Simulation summary

Formula & Symmetry & Method & Result \\
\hline
Ga1 Ni1 Pt1 & Pnma & r2SCAN meta-GGA & Ni 3d PDOS per atom integrated over occupied states 8.9; occupied Ni 3d band center relative to the Fermi level -1.62 eV; Pt 5d PDOS per atom integrated over occupied states 9.0; occupied Pt 5d band center relative to the Fermi level -3.81 eV; Ga 4s PDOS per atom integrated over occupied states 1.2; occupied Ga 4s band center relative to the Fermi level -7.62 eV \\
Fe1 La1 N3 & C2/m & r2SCAN meta-GGA & elastic modulus c$_{46}$ -2.4 GPa \\
Pr(SO4)Cl & P21/c & r2SCAN meta-GGA & modulus of the chlorine nuclear quadrupole coupling e²Qq/h 7.79 MHz; position of the highest-frequency peak in the chlorine NQR spectrum 4.09 MHz \\
Cu3 Mo4 O12 & R$\bar{3}$ & r²SCAN+U & formation enthalpy -1.64 eV per atom \\
As1 Cr1 Fe1 Mn1 & F$\bar{4}$3m & r2SCAN meta-GGA & on-site magnetic moment m_Cr -2.76 μB; on-site magnetic moment m_Mn 3.38 μB; on-site magnetic moment m_Fe 1.50 μB; on-site magnetic moment m_As 0.08 μB \\
Zn4MnTe5 & P3m1 & HSE06 hybrid DFT & computed band gap 2.30 eV \\
Ge3 Rh4 Y2 Zn1 & P$\bar{4}$m2 & r2SCAN meta-GGA & imaginary part of the interband dielectric function at 3 eV 10; imaginary part of the interband dielectric function at 5 eV 6.9 \\
Cs2HF & R-3m & r²SCAN+rVV10 & avg. Bader charge (Cs) 0.82 e; avg. Bader charge (H) -0.76 e; avg. Bader charge (F) -0.89 e \\
Ba1 Np3 O12 Tl2 & C2/m & r²SCAN+U & Bader volume averaged over Tl sites 33.0 Å3; Bader volume averaged over Ba sites 22.9 Å3; Bader volume averaged over Np sites 13.7 Å3; Bader volume averaged over O sites 15.9 Å3 \\
Au1 Cu1 Zn3 & P2$_1$/m & r2SCAN meta-GGA & atomic volume 14.5 Å^3/atom \\
V3W3Al & P-1 & r2SCAN meta-GGA & electric field gradient V$_{zz}$ at Al -0.23 ×10²¹ V/m²; asymmetry parameter η of the Al EFG tensor 0.67; modulus of the aluminum nuclear quadrupole coupling e²Qq/h 0.825 MHz; position of the highest-frequency peak in the aluminum NQR spectrum 0.231 MHz \\
In2 Sr3 Zn1 & Cmmm & r2SCAN meta-GGA & bulk modulus B$_0$ 29 GPa \\